DFT results

formula, theory, remark, result
interface between Cr(110) and BN(0001) (layered boron nitride structure), r²SCAN+rVV10 with HSE06 band edges, -, n-type Schottky barrier height 2.25 eV
"Si(001)/TaSi2 interface, with Be segregation", r²SCAN with HSE06 band edges, this method failed its lab check, n-type Schottky barrier height 0.50 eV; p-type Schottky barrier height 0.61 eV
SiGe(001)/Au2Pb interface, r²SCAN with HSE06 band edges, this method failed its lab check, n-type Schottky barrier height 0.75 eV; p-type Schottky barrier height 0.28 eV
Si(111)/TiPdGe interface, r²SCAN with HSE06 band edges, this method failed its lab check, n-type Schottky barrier height 0.64 eV; p-type Schottky barrier height 0.48 eV
Ga2AsP(100) [zincblende (110)] contacted by Bi(0001), r²SCAN+rVV10 with HSE06 band edges, this method failed a lab check: a barrier's change between two metals on one substrate, n-type Schottky barrier height 1.03 eV; p-type Schottky barrier height 0.73 eV
ZrCu5 on CdZnTe2(001), r²SCAN with HSE06 band edges, this method failed its lab check, n-type Schottky barrier height 0.83 eV; p-type Schottky barrier height 0.64 eV
YGe on 4H-SiC(0001), r²SCAN with HSE06 band edges, this method failed its lab check, n-type Schottky barrier height 1.25 eV; p-type Schottky barrier height 1.88 eV
YAu on 6H-SiC(0001), r²SCAN with HSE06 band edges, this method failed its lab check, n-type Schottky barrier height 1.29 eV; p-type Schottky barrier height 1.62 eV
CuAl on AlGaSb2(110), r²SCAN with HSE06 band edges, this method failed its lab check, n-type Schottky barrier height 0.49 eV; p-type Schottky barrier height 0.35 eV
"Si(001)/Zr2Si interface, with S segregation", r²SCAN with HSE06 band edges, this method failed its lab check, n-type Schottky barrier height 0.29 eV; p-type Schottky barrier height 0.83 eV
Nd2O3(0001) contacted by RuAl(110), r²SCAN+rVV10 with HSE06 band edges, this method failed a lab check: a barrier's change between two metals on one substrate; 4f levels left out, n-type Schottky barrier height 1.58 eV; p-type Schottky barrier height 3.69 eV
Pm-3n Nb3Pt(111) on R-3m YOF(0001), r²SCAN+rVV10 with HSE06 band edges, this method failed a lab check: a barrier's change between two metals on one substrate, n-type Schottky barrier height 2.23 eV; p-type Schottky barrier height 4.43 eV
"Si(001)/ScSi interface, with Ir segregation", r²SCAN with HSE06 band edges, this method failed its lab check, n-type Schottky barrier height 0.52 eV; p-type Schottky barrier height 0.59 eV
P6/mmm ScB2(0001) on Pnnm RuAs2(001), r²SCAN+rVV10 with HSE06 band edges, this method failed a lab check: a barrier's change between two metals on one substrate, n-type Schottky barrier height 0.45 eV; p-type Schottky barrier height 0.55 eV
Cs2PtC2(10-10) contacted by Rh(110), r²SCAN+rVV10 with HSE06 band edges, this method failed a lab check: a barrier's change between two metals on one substrate, n-type Schottky barrier height 1.48 eV; p-type Schottky barrier height 0.04 eV
a-La0.7Ta0.3O1.54N0.17 deposited on GaN, r²SCAN with hybrid band edges, a learned potential made the glass; this method failed a lab check: barrier for electrons, conduction band offset (La0.7Ta0.3O1.54N0.17 minus GaN) 1.688 eV
AlN(000-1)/TaGe2 interface, r²SCAN with HSE06 band edges, this method failed its lab check, n-type Schottky barrier height 2.29 eV; p-type Schottky barrier height 3.32 eV
Pm-3m LaPd3(110) on F-43m ZnS(110), r²SCAN+rVV10 with HSE06 band edges, this method failed a lab check: a barrier's change between two metals on one substrate, n-type Schottky barrier height 1.50 eV; p-type Schottky barrier height 1.91 eV
NaN3(01-12) contacted by ScAl3(100), r²SCAN+rVV10 with HSE06 band edges, this method failed a lab check: a barrier's change between two metals on one substrate, n-type Schottky barrier height 1.28 eV; p-type Schottky barrier height 3.96 eV
GaN(10-10)/CoSi2 interface, r²SCAN with HSE06 band edges, this method failed its lab check, n-type Schottky barrier height 0.80 eV; p-type Schottky barrier height 2.35 eV
Sn(100)/monolayer ZrS2 junction, r²SCAN+rVV10 with HSE06 band edges, "this method failed a lab check: a barrier's change between two contacts, against spectra", n-type Schottky barrier height 0.312 eV; p-type Schottky barrier height 1.674 eV
interface between Au(111) and ZnF2(100) (rutile type), r²SCAN+rVV10 with HSE06 band edges, -, n-type Schottky barrier height 1.10 eV
YGa2 on GaN(000-1), r²SCAN with HSE06 band edges, this method failed its lab check, n-type Schottky barrier height 0.47 eV; p-type Schottky barrier height 2.68 eV
Fm-3m Al(100) on P-4m2 CdZnTe2(001) [zincblende (100)], r²SCAN+rVV10 with HSE06 band edges, this method failed a lab check: a barrier's change between two metals on one substrate, n-type Schottky barrier height 0.83 eV; p-type Schottky barrier height 0.70 eV
WSi2 on CdTe(110), r²SCAN with HSE06 band edges, this method failed a lab check: a barrier's change between two contacts on one III–V crystal; this method failed a lab check: a barrier's change between two nitrides or other such compounds on Si or Ge, n-type Schottky barrier height 0.31 eV; p-type Schottky barrier height 0.93 eV
Si(110)/Ti3Ir interface, r²SCAN with HSE06 band edges, this method failed its lab check, n-type Schottky barrier height 0.32 eV; p-type Schottky barrier height 0.80 eV
PbTi3O7(001) contacted by Al(111), r²SCAN+rVV10 with HSE06 band edges, this method failed a lab check: a barrier's change between two metals on one substrate, n-type Schottky barrier height 0.90 eV; p-type Schottky barrier height 2.39 eV
AgCl(100) contacted by YGe(001), r²SCAN+rVV10 with HSE06 band edges, this method failed a lab check: a barrier's change between two metals on one substrate, n-type Schottky barrier height -0.02 eV; p-type Schottky barrier height 2.37 eV
Pm-3m ScPt3(110) on F-43m AgI(110), r²SCAN+rVV10 with HSE06 band edges, this method failed a lab check: a barrier's change between two metals on one substrate, n-type Schottky barrier height 1.44 eV; p-type Schottky barrier height 0.84 eV
P63/mmc Lu(10-10) on R-3c IrF3(01-12), r²SCAN+rVV10 with HSE06 band edges, this method failed a lab check: a barrier's change between two metals on one substrate, n-type Schottky barrier height 2.36 eV; p-type Schottky barrier height 0.87 eV
SiGe(001)/TaRu interface, r²SCAN with HSE06 band edges, this method failed its lab check, n-type Schottky barrier height 0.79 eV; p-type Schottky barrier height 0.25 eV
Au3Zn on 6H-SiC(000-1), r²SCAN with HSE06 band edges, this method failed its lab check, n-type Schottky barrier height 1.30 eV; p-type Schottky barrier height 1.61 eV